Calculated properties

Compound & Space group & Method & Magnetic moment [μB per atom] \\
\hline
TiMnPt2 & Pmmm & r2SCAN & 0.0 \\